DFT results

We ran r2SCAN meta-GGA on an In atom (bonded to 5 O; to 6 O without the defect; 2.56 Å from the defect) at an O vacancy (charge +2; the missing O was bonded to 3 In and 1 Ga; nearest metals In at 2.4 Å, In at 2.6 Å, Ga at 2.7 Å, In at 3.0 Å and Zn at 3.6 Å) in low-density a-InGaZnO₄ (ρ = 4.75 g/cm³) (remark: such values missed their lab check, which had only other elements; a learned potential made the glass; the structure isn't a minimum in HSE06; includes a lasting rearrangement of the glass) and found that its ¹¹⁵In NQCC (C_Q) is 134 MHz and its electric-field-gradient (EFG) asymmetry η is 0.68.